Computed values

r²SCAN run on FePd2Zn in P4/mmm, #123 finished: ħω_p (intraband, unscreened) = 6.26 eV, minimum unscreened plasma energy over polarizations = 5.85 eV, Q_LSP (−ε′/ε″) at 633 nm = 0.25, solar absorptance αs (opaque) = 36 %, visible light transmittance of a 10 nm film = 26 %, bandwidth of hyperbolic dispersion = 0.00 eV
r2SCAN+rVV10 run on AgHgSI in P212121, #19 finished: effective mass of electrons = 0.30 m₀